Calculated properties

| Crystal | Symmetry | Case | Functional | Result |
|---|---|---|---|---|
| LiVO3 | C2/c | - | r²SCAN+U | formation energy -2.42 eV atom⁻¹ |
| Li2BiTaO6 | R-3, no. 148 | - | HSE06 | computed band gap Eg 3.37 eV |
| LiNiSn | Pmmn, no. 59 | - | r2SCAN | formation energy -0.24 eV atom⁻¹ |
| KLiSi10O21 | P2/c, no. 13 | - | r²SCAN+rVV10 | V/N 13.0 Å³ per atom |
| CrTa16Mo7O48 | P1, no. 1 | - | r²SCAN+U | formation energy -2.75 eV atom⁻¹ |
| AcCdSbSe | Pmmn, no. 59 | (011) face | r²SCAN+rVV10 | specific surface energy 0.65 J m⁻² |
| La2OSe2 | P21/c | - | r2SCAN | net magnetic moment μ 0.00 μ_B/atom |
| Hf2Co2SbAs | I-42d, no. 122 | - | r2SCAN | net magnetic moment μ 0.00 μ_B/atom |
| Sc2Zr3Si3 | P6_3/mcm, no. 193 | (11-22) face | r2SCAN | specific surface energy 1.73 J m⁻² |
| SrLaInS4 | Pmc2_1, no. 26 | - | r²SCAN+rVV10 | V/N 24.1 Å³ per atom |
| Ru11HClO47 | P1, no. 1 | - | rev-vdW-DF2 | V/N 15.7 Å³ per atom |
| Li5TlO4 | P4_2/nmc, no. 137 | - | DD-r²SCANH with spin-orbit coupling | DD-r2SCANH minimum direct gap minus fundamental gap 0.00 eV |